Calculated properties

| formula | system | theory | remark | built-in voltage (top electron barrier minus bottom, at zero displacement field) [V] |
|---|---|---|---|---|
| shorted parallel-plate capacitor made of (0001)-oriented WZ Al0.67Sc0.33N and (111)-oriented, titanium-terminated TiN electrodes | 8 cation planes thick, ordered alloy with zigzag chains of the rarer cation, rock-salt TiN strained to fit the film, abrupt single-domain model, with Mo in place of the metal of the electrode's first plane at its top interface | RPBE on r2SCAN+rVV10 geometries | not checked against measurements; the electrode is strained by up to 5.6%; an electrode reconstructed; such voltages were far off in lab checks, mostly with the wrong sign | 0.07 |
| short-circuited Mo(110)/Hf0.5Zr0.5O2(001)/Mo(110) capacitor with a polar Pca2_1 film | 8 cation planes thick, ordered alloy, bcc Mo strained to fit the film, abrupt single-domain model, polarization counted from cubic fluorite, with 1/2 F added for each outermost cation at its top interface | PBEsol on r2SCAN+rVV10 geometries | not checked against measurements; such voltages were far off in lab checks, mostly with the wrong sign | 0.01 |
| short-circuited W(110)/Hf0.5Zr0.5O2(001)/W(110) capacitor with a polar Pca2_1 film | 8 cation planes thick, ordered alloy, bcc W strained to fit the film, abrupt single-domain model, polarization counted from cubic fluorite, with 1/2 O removed and 1/2 F added for each outermost cation at its top interface | RPBE on r2SCAN+rVV10 geometries | not checked against measurements; such voltages were far off in lab checks, mostly with the wrong sign | -0.15 |